r2SCAN predicts that Ru substituting for Sc at the coincidence interface of Al3Sc(111) with Ru(0001) (0.87 nm² of interface per solute atom, supercell with 3:13 surface cells, rotation angle 16.1°, in-plane strains in Ru of 2.7% and 2.7%) (remark: not checked against measurements; an idealized interface, with no sites tried inside the Ru; the conductor would break within itself first) has a ΔE_FS of a substitutional solute, bulk Al3Sc site to Al3Sc fracture surface (negative if bound) of -1.26 eV.
r2SCAN predicts that W substituting for Al at the coincidence interface of Al3Sc(111) with Ti(0001) (one solute atom per 0.87 nm², matched at 1:4 surface cells, rotated by 0°, Ti strained by -1.6% and -1.6%) (remark: not checked against measurements; an idealized interface, with no sites tried inside the Ti; the conductor would break within itself first) has a ΔE_FS of a substitutional solute, bulk Al3Sc site to Al3Sc fracture surface (negative if bound) of 0.06 eV.